First-principles data

trigonal ordered Ba0.5Sr0.5PdGa (No. 164) | DFT (r2SCAN) | bulk resistivity at room temperature: 37.5 μΩ cm
Ni3Sn-type Al3La (No. 194) | DFT (r2SCAN) | bulk resistivity at room temperature: 24.6 μΩ cm
Au3Pd (Pmm2) | DFT (r2SCAN) | bulk resistivity at room temperature: 3.4 μΩ cm
rhombohedral Ti2CO (No. 160) | DFT (r2SCAN) (remark: doubtful) | bulk resistivity at room temperature: 39.1 μΩ cm